Simulation summary

We ran hybrid DFT (HSE06) on Ge-for-In substitution in a freestanding monolayer of InSe and found that its stable defect charge q (EF = midgap) is 1 e, its highest thermodynamically stable charge state is 1 e and its lower limit of the stable charge-state range is -1 e. We ran hybrid DFT (HSE06) on Si replacing one P atom in isolated phosphorene and found that its stable defect charge q (EF = midgap) is 0.00 e, its highest thermodynamically stable charge state is 0.00 e and its lower limit of the stable charge-state range is -1 e. When carbon atom replacing sulfur in a free-standing 2H-MoS2 monolayer is calculated with r²SCAN+rVV10, the stable defect charge q (EF = midgap) is 0.00 e. When Te on Se's site in free-standing monolayer 1T-SnSe2 is calculated with rev-vdW-DF2, the stable defect charge q (EF = midgap) is 0.00 e. When freestanding 2H-WSe2 monolayer with one Se vacancy is calculated with rev-vdW-DF2, the stable defect charge q (EF = midgap) is 0.00 e. When Cr substituting for N in free-standing single-layer h-BN is calculated with hybrid DFT (HSE06), the stable defect charge q (EF = midgap) is 0.00 e, the highest thermodynamically stable charge state is 1 e and the lower limit of the stable charge-state range is -1 e. When S adatom on free-standing monolayer 2H-MoSe2 is calculated with dielectric-dependent range-separated hybrid r²SCAN, the stable defect charge q (EF = midgap) is 0.00 e and the only stable charge state is 0.00 e. We ran rev-vdW-DF2 on Rh on Mo's site in free-standing monolayer 2H-MoTe2 and found that its stable defect charge q (EF = midgap) is 0.00 e. We ran dielectric-dependent range-separated hybrid r²SCAN on Zn-for-Ga substitution in a freestanding monolayer of GaSe and found that its stable defect charge q (EF = midgap) is -1 e, its highest thermodynamically stable charge state is 1 e and its lower limit of the stable charge-state range is -1 e. We ran dielectric-dependent range-separated hybrid r²SCAN on Si on Hf's site in free-standing monolayer 1T-HfS2 and found that its stable defect charge q (EF = midgap) is 0.00 e, its highest thermodynamically stable charge state is 2 e and its lower limit of the stable charge-state range is -2 e. We ran hybrid DFT (HSE06) on chromium atom replacing sulfur in a free-standing 2H-WS2 monolayer and found that its stable defect charge q (EF = midgap) is 0.00 e, its highest thermodynamically stable charge state is 1 e and its lower limit of the stable charge-state range is -1 e. We ran dielectric-dependent range-separated hybrid r²SCAN on the F adatom on the S side of free-standing monolayer Janus 2H-MoSSe and found that its stable defect charge q (EF = midgap) is 0.00 e, its highest thermodynamically stable charge state is 1 e and its lower limit of the stable charge-state range is -1 e. When an adatom of O on free-standing monolayer 1T-HfSe2 is calculated with r²SCAN+rVV10, the stable defect charge q (EF = midgap) is 0.00 e. When a vacancy of Te beside a vacancy of Te in the same plane in free-standing monolayer GaTe is calculated with hybrid DFT (HSE06) (remark: a charge is only barely stable), the stable defect charge q (EF = midgap) is 0.00 e, the highest thermodynamically stable charge state is 2 e and the lower limit of the stable charge-state range is -2 e. We ran r²SCAN+rVV10 on F substituting for Se in free-standing monolayer 1T-ZrSe2 and found that its stable defect charge q (EF = midgap) is 1 e. When B substituting for Sn in free-standing monolayer 1T-SnS2 is calculated with r²SCAN+rVV10 (remark: a further charge may be stable), the stable defect charge q (EF = midgap) is 1 e. When a vacancy of Pt beside a vacancy of Se in free-standing monolayer 1T-PtSe2 is calculated with dielectric-dependent range-separated hybrid r²SCAN, the stable defect charge q (EF = midgap) is 0.00 e, the highest thermodynamically stable charge state is 1 e and the lower limit of the stable charge-state range is -1 e. We ran rev-vdW-DF2 on a vacancy of Pd in free-standing monolayer PdSe2 (pentagonal) and found that its stable defect charge q (EF = midgap) is 0.00 e.